## Fe6Ni5Rh (space group Cmmm)
r2SCAN results
free-carrier plasma frequency: 6.07 eV
Fermi velocity vF (rms): 4.83 ×10⁵ m/s
ρ0λ product: 7.72 ×10⁻¹⁶ Ω m²
lowest plasma frequency ωp: 5.72 eV
ωp,max: 6.31 eV
best-axis ρλ: 6.95 ×10⁻¹⁶ Ω m²

## NbPt6Cu (space group P4/mmm)
r2SCAN results
free-carrier plasma frequency: 4.18 eV
Fermi velocity vF (rms): 3.46 ×10⁵ m/s
ρ0λ product: 10.8 ×10⁻¹⁶ Ω m²
lowest plasma frequency ωp: 3.66 eV
ωp,max: 4.41 eV
best-axis ρλ: 9.91 ×10⁻¹⁶ Ω m²

## V4CrRu (space group Cmmm)
r2SCAN results
free-carrier plasma frequency: 5.36 eV
Fermi velocity vF (rms): 5.68 ×10⁵ m/s
ρ0λ product: 10.2 ×10⁻¹⁶ Ω m²
lowest plasma frequency ωp: 4.84 eV
ωp,max: 5.82 eV
best-axis ρλ: 8.86 ×10⁻¹⁶ Ω m²

## Ca2Ag3 (space group Cmce)
r2SCAN results
free-carrier plasma frequency: 4.47 eV
Fermi velocity vF (rms): 6.40 ×10⁵ m/s
ρ0λ product: 17.0 ×10⁻¹⁶ Ω m²
lowest plasma frequency ωp: 3.68 eV
ωp,max: 5.44 eV
best-axis ρλ: 12.8 ×10⁻¹⁶ Ω m²

## Ba2Ga5Ge3 (space group P-4m2)
r2SCAN results
free-carrier plasma frequency: 4.80 eV
Fermi velocity vF (rms): 8.98 ×10⁵ m/s
ρ0λ product: 20.5 ×10⁻¹⁶ Ω m²
lowest plasma frequency ωp: 0.99 eV
ωp,max: 5.84 eV
best-axis ρλ: 14.0 ×10⁻¹⁶ Ω m²

## CaRhIrSn2 (space group P4/nmm)
r2SCAN results
free-carrier plasma frequency: 3.48 eV
Fermi velocity vF (rms): 4.86 ×10⁵ m/s
ρ0λ product: 21.2 ×10⁻¹⁶ Ω m²
lowest plasma frequency ωp: 2.19 eV
ωp,max: 3.98 eV
best-axis ρλ: 16.3 ×10⁻¹⁶ Ω m²

## LaNiPdSn2 (space group P4/nmm)
r2SCAN results
free-carrier plasma frequency: 4.45 eV
Fermi velocity vF (rms): 5.06 ×10⁵ m/s
ρ0λ product: 13.3 ×10⁻¹⁶ Ω m²
lowest plasma frequency ωp: 3.35 eV
ωp,max: 4.92 eV
best-axis ρλ: 11.1 ×10⁻¹⁶ Ω m²

## CrRu5Al4 (space group P4/mmm)
r2SCAN results
free-carrier plasma frequency: 5.08 eV
Fermi velocity vF (rms): 4.60 ×10⁵ m/s
ρ0λ product: 10.9 ×10⁻¹⁶ Ω m²
lowest plasma frequency ωp: 1.82 eV
ωp,max: 6.09 eV
best-axis ρλ: 7.76 ×10⁻¹⁶ Ω m²

## YRh4Ga6 (space group P-6m2)
r2SCAN results
free-carrier plasma frequency: 4.31 eV
Fermi velocity vF (rms): 5.73 ×10⁵ m/s
ρ0λ product: 16.2 ×10⁻¹⁶ Ω m²
lowest plasma frequency ωp: 2.98 eV
ωp,max: 6.17 eV
best-axis ρλ: 8.47 ×10⁻¹⁶ Ω m²

## TaCrCo (space group Amm2)
r2SCAN results
free-carrier plasma frequency: 2.29 eV
Fermi velocity vF (rms): 1.60 ×10⁵ m/s
ρ0λ product: 16.8 ×10⁻¹⁶ Ω m²
lowest plasma frequency ωp: 2.21 eV
ωp,max: 2.34 eV
best-axis ρλ: 16.5 ×10⁻¹⁶ Ω m²

## Sc2NiGe (space group P2_1/m)
r2SCAN results
free-carrier plasma frequency: 1.85 eV
Fermi velocity vF (rms): 3.89 ×10⁵ m/s
ρ0λ product: 60.5 ×10⁻¹⁶ Ω m²
lowest plasma frequency ωp: 0.83 eV
ωp,max: 2.77 eV
best-axis ρλ: 30.6 ×10⁻¹⁶ Ω m²

## Y6GeC2Se3 (space group C2/m)
r2SCAN results
free-carrier plasma frequency: 1.57 eV
Fermi velocity vF (rms): 4.80 ×10⁵ m/s
ρ0λ product: 98.7 ×10⁻¹⁶ Ω m²
lowest plasma frequency ωp: 1.35 eV
ωp,max: 1.81 eV
best-axis ρλ: 73.5 ×10⁻¹⁶ Ω m²

## FeAuZn (space group P4/nmm)
r2SCAN results
free-carrier plasma frequency: 5.30 eV
Fermi velocity vF (rms): 6.57 ×10⁵ m/s
ρ0λ product: 13.0 ×10⁻¹⁶ Ω m²
lowest plasma frequency ωp: 2.38 eV
ωp,max: 6.26 eV
best-axis ρλ: 9.50 ×10⁻¹⁶ Ω m²

## ScRhIrZn (space group F-43m)
r2SCAN results
free-carrier plasma frequency: 6.14 eV
Fermi velocity vF (rms): 6.97 ×10⁵ m/s
ρ0λ product: 9.37 ×10⁻¹⁶ Ω m²

## LaCu4In8 (space group I4/mmm)
r2SCAN results
free-carrier plasma frequency: 4.91 eV
Fermi velocity vF (rms): 7.34 ×10⁵ m/s
ρ0λ product: 15.9 ×10⁻¹⁶ Ω m²
lowest plasma frequency ωp: 4.88 eV
ωp,max: 4.96 eV
best-axis ρλ: 15.6 ×10⁻¹⁶ Ω m²

## Y2Pd7Al12 (space group P-6)
r2SCAN results
free-carrier plasma frequency: 3.46 eV
Fermi velocity vF (rms): 6.15 ×10⁵ m/s
ρ0λ product: 26.8 ×10⁻¹⁶ Ω m²
lowest plasma frequency ωp: 2.08 eV
ωp,max: 5.22 eV
best-axis ρλ: 12.3 ×10⁻¹⁶ Ω m²

## Ca4Pt7Ge6 (space group Im-3m)
r2SCAN results
free-carrier plasma frequency: 2.80 eV
Fermi velocity vF (rms): 3.48 ×10⁵ m/s
ρ0λ product: 25.1 ×10⁻¹⁶ Ω m²

## Co3Ni2Ir2 (space group C2/m)
r2SCAN results
free-carrier plasma frequency: 4.94 eV
Fermi velocity vF (rms): 3.52 ×10⁵ m/s
ρ0λ product: 8.56 ×10⁻¹⁶ Ω m²
lowest plasma frequency ωp: 3.93 eV
ωp,max: 5.95 eV
best-axis ρλ: 5.91 ×10⁻¹⁶ Ω m²

## MgIn5S8 (space group F-43m)
r2SCAN results
free-carrier plasma frequency: 2.81 eV
Fermi velocity vF (rms): 5.89 ×10⁵ m/s
ρ0λ product: 37.5 ×10⁻¹⁶ Ω m²

## LaCuZn (space group P-6m2)
r2SCAN results
free-carrier plasma frequency: 4.78 eV
Fermi velocity vF (rms): 4.92 ×10⁵ m/s
ρ0λ product: 12.1 ×10⁻¹⁶ Ω m²
lowest plasma frequency ωp: 3.73 eV
ωp,max: 5.22 eV
best-axis ρλ: 10.4 ×10⁻¹⁶ Ω m²

## Mg5Pd6In (space group Immm)
r2SCAN results
free-carrier plasma frequency: 6.45 eV
Fermi velocity vF (rms): 8.32 ×10⁵ m/s
ρ0λ product: 10.4 ×10⁻¹⁶ Ω m²
lowest plasma frequency ωp: 5.77 eV
ωp,max: 7.01 eV
best-axis ρλ: 9.21 ×10⁻¹⁶ Ω m²

## LaAu3 (space group Fm-3m)
r2SCAN results
free-carrier plasma frequency: 4.80 eV
Fermi velocity vF (rms): 9.01 ×10⁵ m/s
ρ0λ product: 19.6 ×10⁻¹⁶ Ω m²

## HfTa2AlC2 (space group P63/mmc)
r2SCAN results
free-carrier plasma frequency: 3.83 eV
Fermi velocity vF (rms): 5.61 ×10⁵ m/s
ρ0λ product: 19.2 ×10⁻¹⁶ Ω m²
lowest plasma frequency ωp: 2.14 eV
ωp,max: 4.43 eV
best-axis ρλ: 14.5 ×10⁻¹⁶ Ω m²

## FeIr2 (space group I4/mmm)
r2SCAN results
free-carrier plasma frequency: 4.88 eV
Fermi velocity vF (rms): 3.82 ×10⁵ m/s
ρ0λ product: 8.79 ×10⁻¹⁶ Ω m²
lowest plasma frequency ωp: 4.08 eV
ωp,max: 5.23 eV
best-axis ρλ: 7.92 ×10⁻¹⁶ Ω m²